- diamond (carbon), Al(i) defect: r2SCAN with HSE06 band edges (remark: a lower state may be missing; the host's gap may be too narrow) charge-state transition level (1+/0) referenced to the VBM 2.15 eV, charge-state transition level (1+/0) under the CBM 3.15 eV
- indium phosphide, Fe(In) defect: HSE (remark: less sure for a partly filled d or f shell; this method missed its lab check) charge-state transition level (0/1-) referenced to the VBM 0.58 eV, charge-state transition level (0/1-) under the CBM 0.84 eV [lab value: InP (F-43m): defect level above the valence band 0.7 eV (for Fe, single acceptor (0/-)), defect level below the conduction band 0.58 eV (for Fe, acceptor, most probable value)]
- monoclinic hafnium oxide [P21/c, No. 14], Ru(i) defect, lowest-energy configuration for each charge state: DD-r2SCAN (remark: not checked against measurements) charge-state transition level (1+/0) referenced to the VBM 4.48 eV, ∂(ε(+1/0) − E_VBM)/∂P 14 meV/GPa, linear pressure coefficient of E_CBM − ε(+1/0) -6 meV/GPa
- Zn-for-Ge substitution in suspended single-layer GeS with puckered (phosphorene-like) structure: HSE (remark: the defect holds the carrier little better than the perfect sheet does; an unsure charge correction; such values missed their lab check) charge-state transition level (1-/2-) referenced to the VBM 2.71 eV, charge-state transition level (1-/2-) under the CBM -0.26 eV, Fermi-level position of the -1/-2 charge-state transition, with the vacuum level as zero -2.88 eV
- tin atom replacing sulfur in a free-standing 1T-SnS2 monolayer: rev-vdW-DF2 (remark: such values missed their lab check) charge-state transition level (0/1-) referenced to the VBM 1.77 eV, charge-state transition level (0/1-) under the CBM -0.28 eV, Fermi-level position of the 0/-1 charge-state transition, with the vacuum level as zero -5.18 eV, charge-state transition level (1-/2-) referenced to the VBM 2.20 eV, charge-state transition level (1-/2-) under the CBM -0.72 eV, Fermi-level position of the -1/-2 charge-state transition, with the vacuum level as zero -4.74 eV
- excess Co atom in non-crystalline CaMgSi2O6, average of the lowest-energy sites of the cells: PBEsol on r2SCAN geometries (remark: not checked against measurements; a learned potential made the glass; an electronic state is unsure; this method may prefer other sites) charge-state transition level (0/1-) referenced to the VBM 3.38 eV
- anatase TiO2 [I41/amd], interstitial W: HSE (remark: a lower state may be missing; spin-orbit coupling matters here, and is left out; less sure for a partly filled d or f shell; an unsure finite-size correction; the host's gap is unsure; this method missed its lab check) charge-state transition level (6+/4+) referenced to the VBM 2.84 eV, charge-state transition level (6+/4+) under the CBM 0.85 eV
- ordered Ga0.125Al0.875N [Cm, No. 8], Cr(Ga) defect, chemically ordered alloy: r2SCAN with HSE06 band edges (remark: less sure for a partly filled d or f shell; a charge may not be stable; the host's gap may be too narrow; this method missed its lab check) charge-state transition level (1-/2-) referenced to the VBM 5.05 eV, charge-state transition level (1-/2-) under the CBM 0.18 eV
- B3 aluminum phosphide, Ru(i) defect: r2SCAN with HSE06 band edges (remark: a lower state may be missing; less sure for a partly filled d or f shell) charge-state transition level (2+/1+) referenced to the VBM 0.93 eV, charge-state transition level (2+/1+) under the CBM 1.35 eV, charge-state transition level (1+/0) referenced to the VBM 1.45 eV, charge-state transition level (1+/0) under the CBM 0.84 eV
- wurtzite beryllium oxide, As(Be) defect: r2SCAN with HSE06 band edges (remark: the host's gap may be too narrow) charge-state transition level (1+/0) referenced to the VBM 5.31 eV, charge-state transition level (1+/0) under the CBM 4.26 eV, charge-state transition level (0/1-) referenced to the VBM 6.12 eV, charge-state transition level (0/1-) under the CBM 3.44 eV
- 4H-silicon carbide, Ag(Si) defect, at the h site of Si, total magnetic moment 2 μ_B for q = +1 and 3 μ_B for q = 0: HSE charge-state transition level (1+/0) referenced to the VBM 0.30 eV, charge-state transition level (1+/0) under the CBM 2.84 eV
- rutile SnO2 [P42/mnm], Ga on Sn's site: HSE (remark: a charge may not be stable; the carriers may be the host's own; the host's gap may be too narrow; not checked against measurements) charge-state transition level (1+/0) referenced to the VBM 0.49 eV, charge-state transition level (1+/0) under the CBM 2.37 eV
- gallium phosphide, Cr(Ga) defect: r2SCAN with HSE06 band edges (remark: less sure for a partly filled d or f shell; a charge may not be stable; this method missed its lab check) charge-state transition level (1-/2-) referenced to the VBM 1.98 eV, charge-state transition level (1-/2-) under the CBM 0.28 eV [lab value: GaP (F-43m): defect level above the valence band 1.85 eV (for Cr, double acceptor (-/=)), defect level below the conduction band 0.85 eV (for Cr, electron trap, n-type, tentatively Cr3+/Cr2+ acceptor, photocapacitance)]
- N_O in a-InGaZnO4 (cooling rate 270 K/ps), site-averaged: r²SCAN (remark: a learned potential made the glass; not checked against measurements, and a related check on crystals missed) charge-state transition level (1+/1-) referenced to the VBM 0.68 eV
- O_ad on free-standing ML GaS: dielectric-dependent range-separated hybrid r2SCAN (remark: the defect holds the carrier little better than the perfect sheet does; the same atoms are lower as another defect; such values missed their lab check) charge-state transition level (1+/0) referenced to the VBM -0.14 eV, charge-state transition level (1+/0) under the CBM 4.44 eV, Fermi-level position of the +1/0 charge-state transition, with the vacuum level as zero -7.48 eV, charge-state transition level (1-/2-) referenced to the VBM 4.29 eV, charge-state transition level (1-/2-) under the CBM 0.00 eV, Fermi-level position of the -1/-2 charge-state transition, with the vacuum level as zero -3.04 eV
- β-silicon nitride [P63/m, No. 176], Hg(Si) defect, total magnetic moment 2 μB for q = 0 and 1 μB for q = -1: HISS (remark: this method missed its lab check) charge-state transition level (0/1-) referenced to the VBM 1.27 eV, charge-state transition level (0/1-) under the CBM 5.36 eV